At the hybrid DFT (HSE06) level, vanadium incorporated on the In sublattice in c-In2O3 (charge 0, spin 1, on the In site with 6 O at a mean 2.19 Å, about C2 symmetry, nucleus: In with 6 O at 2.14 to 2.23 Å, 3.33 Å from the atom with the most spin, mean of 2 alike) (remark: rough, as it's sensitive to the k-mesh; the isotropic part lacks core polarization) shows an isotropic hyperfine coupling constant a_iso for ¹¹⁵In of 59.7 MHz and a b(¹¹⁵In) (A∥ = a + 2b) of 1.21 MHz.
At the DD-PBE0 on HSE06 geometries level, the (Cd_In–Cd_In) defect complex in zinc-blende InP (charge -1, spin 1/2, about C2v symmetry, nucleus: In with 4 P at 2.55 to 2.56 Å, 10.54 Å from the atom with the most spin, mean of 2 alike) (remark: probably depends on the cell's size; rough, as it's sensitive to the k-mesh; the isotropic part lacks core polarization) shows an isotropic hyperfine coupling constant a_iso for ¹¹⁵In of -18.1 MHz and a b(¹¹⁵In) (A∥ = a + 2b) of 2.08 MHz.
According to DD-PBE0 on HSE06 geometries, N on O's site next to a vacancy of In in InGaZnO4 (space group P2/m) (Ga and Zn ordered in rows, charge -1, spin 1/2, on the In site with 6 O at a mean 2.19 Å and the O site with 1 Ga and 3 In at a mean 2.15 Å, about C1 symmetry, nucleus: In with 6 O at 2.08 to 2.31 Å, 3.11 Å from the atom with the most spin) (remark: this charge is never the stable one; the isotropic part lacks core polarization) has an isotropic hyperfine coupling constant a_iso for ¹¹⁵In of 11.4 MHz and a b(¹¹⁵In) (A∥ = a + 2b) of 1.82 MHz.